First-principles data

[DFT-r2SCAN] Cu₂MnFeS₄ (copper manganese iron sulfide) in Pmn2₁, No. 31: density = 4.10 g/cm³, cohesion energy = 4.03 eV atom⁻¹, density of states at the Fermi level = 0.432 per eV per atom
[r2SCAN+rVV10] Ba₄As₂O in I4mm, No. 107: magnetic moment = 0.00 Bohr magnetons per atom